Calculated properties

Within rev-vdW-DF2, Sc₆Al₂O in Fm3̄m, no. 225 is found to have a DOS within ~0.2 eV of EF of 1.007 states/eV per atom.
GeV₂C₂Sn in P3m1, no. 156 (constrained to the GeSi₂C₂Sn lattice) was studied in TPSS, where its DOS within ~0.2 eV of EF equals 0.703 states/eV per atom.
Within r²SCAN+SOC, Pd7Zn in Fm-3m is found to have a DOS within ~0.2 eV of EF of 1.330 states/eV per atom.
Pb₂IrRhN₂ in Pmmm, no. 47 was studied in rMS-RPBEl, where its DOS within ~0.2 eV of EF equals 0.363 states/eV per atom.